DFT results

Formula, Theory, Remark, Activation barrier from the adsorbed reactant [eV]
the reaction SiCl2I* → SiClI* + Cl* on Si-terminated C49-TiSi2(021) (axes a < c < b), optB88-vdW//rev-vdW-DF2, the same calculation in rev-vdW-DF2 missed its lab check; the surface itself rearranges; a bond is so stretched that an adsorbate may be little more than its pieces; further bonds break past the saddle, 0.03